DFT results

When cubic GaF₃ (gallium fluoride) (space group Pm-3m) is calculated with PBEsol (remark: doubtful), the harmonic average of the effective mass of holes over crystal directions is 3.015 mₑ.
We ran SCAN on Ga10P8SbAs (space group Pm) and found that its harmonic average of the effective mass of holes over crystal directions is 0.198 mₑ.
We ran r2SCAN on orthorhombic ordered TlSe₀.₂₅S₀.₇₅ (space group Fmm2) and found that its harmonic average of the effective mass of holes over crystal directions is 0.543 mₑ and its energy relative to the composition-weighted average of TlSe and TlS in their I4/mcm forms is 3.180 meV per atom.
We ran PBE on orthorhombic ordered InP₀.₈As₀.₂ (space group Imm2) (remark: doubtful: the gap is so narrow that the bands may be inverted) and found that its harmonic average of the effective mass of holes over crystal directions is 0.057 mₑ.
When trigonal Cs₃SnPb₂Br₉ (space group P-3m1) is calculated with vdW-DF-C09, the harmonic average of the effective mass of holes over crystal directions is 0.088 mₑ and the highest phonon frequency at q = 0 for the cell used in the calculation is 192.3 cm^-1.
We ran PBE+D3(BJ) on monoclinic In₅GaTe₃Se₃ (space group Cm) (remark: doubtful: the gap is so narrow that the bands may be inverted) and found that its harmonic average of the effective mass of holes over crystal directions is 0.082 mₑ.
When trigonal Na₂BaMgPNO₈ (space group P3) is calculated with r2SCAN+rVV10 (remark: doubtful), the harmonic average of the effective mass of holes over crystal directions is 3.215 mₑ.
We ran PBE+D3(BJ) on an isolated sheet of orthorhombic ordered W₀.₅Mo₀.₅Se₁.₅Te₀.₅ (space group Pmn2₁) (1-layer slab) and found that its harmonic average of the effective mass of holes over crystal directions is 0.595 mₑ.